rVV10 predicts that ordered Pb2CdO2Br0.5Cl1.5 (P1, #1) has a formation energy per atom of -1.35 eV atom⁻¹.
PET-OMAD-S (machine-learned potential) predicts that Mo3W6Nb2 (C2/m, #12) has a formation energy per atom of -0.02 eV atom⁻¹.
HSE06 gives Bi2Ni2TiMg (I-42d, #122) a formation energy per atom of -0.40 eV atom⁻¹.
r2SCAN+D3(BJ) gives VWS4 (Pmma, #51) a formation energy per atom of -1.01 eV atom⁻¹.
PBEsol+SOC gives Au3In (Fm-3m, #225) (remark: doubtful: it includes the strain energy of another functional's geometry) a formation energy per atom of -0.08 eV atom⁻¹.
AM05 gives CdCu2GeSSe3 (Cm, #8) (remark: doubtful: it includes the strain energy of another functional's geometry) a formation energy per atom of -0.26 eV atom⁻¹.
SevenNet-0 (machine-learned potential) gives SiCO4 (P1, #1) a formation energy per atom of -1.83 eV atom⁻¹.
rVV10 predicts that a two-dimensional structure of ordered Hf0.6Zr0.4Se2 (C2/m, #12) (thickness 1 layer) has a formation energy per atom of -1.19 eV atom⁻¹.
MS-B86bl predicts that Cu4Pt5 (I4/mmm, #139) (remark: doubtful: it includes the strain energy of another functional's geometry) has a formation energy per atom of -0.10 eV atom⁻¹.
HSE06 predicts that BiLa2SbO4Te2 (Amm2, #38) has a formation energy per atom of -2.02 eV atom⁻¹.
MS-PBEl gives CuBa2O3 (Immm, #71) (remark: doubtful: it includes the strain energy of another functional's geometry) a formation energy per atom of -1.95 eV atom⁻¹.
vdW-DF3-opt2 gives ordered Nb3Te0.5S0.5 (Pm-3, #200) a formation energy per atom of -0.19 eV atom⁻¹.
PBEsol gives In3AlGa2Sb6 (P31m) a formation energy per atom of -0.06 eV atom⁻¹.
PBEsol predicts that ordered K0.5Na0.5TlO (Cm, #8) has a formation energy per atom of -0.95 eV atom⁻¹.
r2SCAN+rVV10 predicts that Sc3RhCo2Ge3 (Amm2) has a formation energy per atom of -0.80 eV atom⁻¹.
PBEsol predicts that Nb2YB6 (P6/mmm, #191) has a formation energy per atom of -0.77 eV atom⁻¹.
WC gives Y6Cu4AgAu (I4/mmm) a formation energy per atom of -0.35 eV atom⁻¹.
r2SCAN+rVV10 gives Ga2MnTiY2B (Cm, #8) a formation energy per atom of -0.47 eV atom⁻¹.
HSE06 gives AuYSrSe3 (P2_1/m, #11) a formation energy per atom of -1.67 eV atom⁻¹.
LDA gives Al3CuMg3Ge2 (P-62m, #189) (remark: doubtful: it includes the strain energy of another functional's geometry) a formation energy per atom of -0.21 eV atom⁻¹.
r2SCAN predicts that In3PdZr12 (P4/mmm, #123) has a formation energy per atom of -0.28 eV atom⁻¹.
OFR2 predicts that CrNb2B2 (P4/mbm, #127) has a formation energy per atom of -0.68 eV atom⁻¹.
LDA gives BaCuSn (C2/m) a formation energy per atom of -0.41 eV atom⁻¹.
SevenNet-l3i5 (machine-learned potential) predicts that D024 Ni3Ti has a formation energy per atom of -0.50 eV atom⁻¹. Measurements on it find a formation enthalpy of -140 kJ/mol (DO24).